PBEsol ΔSCF on r2SCAN+rVV10 geometries run on bare Co(0001) slab, surface Co atom (bonded to 9 Co, and to C of the adsorbate; level with the adsorbate-free surface's top heavy atom) beside intact adsorbed benzotriazole, 1.19 nm⁻² coverage (remark: its lab check passed, but had no case like this; its calibration, in a metal, may not carry over; about the mean of a spin-split line) finished: core-level Co 2p3/2 binding energy (from the Fermi level, calibrated to one measured line) = 778.16 eV